Simulation summary

We ran HSE on Ge at the Al position neighboring the Al vacancy in wurtzite aluminium nitride (charge -1, spin 1/2, about Cs symmetry, nucleus: Al with 4 N at 1.87 to 1.93 Å, 1.87 Å from the atom with the most spin, mean of 2 alike) (remark: the isotropic part lacks core polarization) and found that its smallest-magnitude principal component of A(²⁷Al) is -26.6 MHz, its principal ²⁷Al hyperfine coupling of second-largest magnitude is -29.2 MHz and its largest-magnitude principal value of the ²⁷Al hyperfine tensor is -29.8 MHz.
We ran HSE on Al on Si's site next to Ga on Si's site in alpha-quartz SiO2 (P3221) (charge -1, spin 1/2, about C1 symmetry, nucleus: Al with 4 O at 1.70 to 1.82 Å, part of the defect, 1.82 Å from the atom with the most spin) (remark: the isotropic part lacks core polarization) and found that its smallest-magnitude principal component of A(²⁷Al) is -22.3 MHz, its principal ²⁷Al hyperfine coupling of second-largest magnitude is -25.9 MHz and its largest-magnitude principal value of the ²⁷Al hyperfine tensor is -26.1 MHz.
When Hf on Al's site next to Hf on Al's site in θ-Al2O3 (C2/m) (charge +1, spin 1/2, on the Al site with 6 O at a mean 1.93 Å and the Al site with 6 O at a mean 1.93 Å, about Cs symmetry, nucleus: Al with 4 O at 1.74 to 1.75 Å, 3.31 Å from the atom with the most spin) is calculated with HSE (remark: the isotropic part lacks core polarization), the smallest-magnitude principal component of A(²⁷Al) is 9.78 MHz, the principal ²⁷Al hyperfine coupling of second-largest magnitude is 10.1 MHz and the largest-magnitude principal value of the ²⁷Al hyperfine tensor is 12.5 MHz.
When Al at the Si position neighboring an O-on-N antisite in sinoite (disilicon dinitride oxide) (charge -1, spin 1/2, about C1 symmetry, nucleus: Al with 2 O at 1.71 to 1.74 Å and 2 N at 1.83 to 1.84 Å, part of the defect, 3.65 Å from the atom with the most spin) is calculated with HSE (remark: this charge is never the stable one; the isotropic part lacks core polarization), the smallest-magnitude principal component of A(²⁷Al) is -0.32 MHz, the principal ²⁷Al hyperfine coupling of second-largest magnitude is 0.38 MHz and the largest-magnitude principal value of the ²⁷Al hyperfine tensor is -0.39 MHz.
We ran HSE on Al at the La position neighboring the O vacancy in hexagonal lanthanum sesquioxide (charge +1, spin 1/2, on the O site with 6 La at a mean 2.73 Å, about Cs symmetry, nucleus: Al with 4 O at 1.80 to 1.81 Å, part of the defect, 6.01 Å from the atom with the most spin) (remark: the isotropic part lacks core polarization) and found that its smallest-magnitude principal component of A(²⁷Al) is -1.74 MHz, its principal ²⁷Al hyperfine coupling of second-largest magnitude is -2.58 MHz and its largest-magnitude principal value of the ²⁷Al hyperfine tensor is -2.66 MHz.